We ran DFT (r2SCAN) on intermetallic TaRu₃ in Pm3̄m (uniaxial [110] strain of +1%) (remark: doubtful: the k-mesh, or the interpolation on it, may be too coarse) and found that its mean nearest-neighbour distance is 2.740 Å, its shortest Ru–neighbor distance in the first coordination shell is 2.740 Å and its mean strain normal to the load axis is -0.295 %.
We ran DFT (PBE) on the yttrium thallium zinc phosphide Y₃TlZnP₄ in P4̄3m (+1.6% equibiaxial strain in (001), other strain components zero) and found that its mean nearest-neighbour distance is 2.655 Å, its shortest Zn–neighbor distance in the first coordination shell is 2.497 Å and its distance from zinc to the furthest atom in its first coordination sphere is 2.497 Å.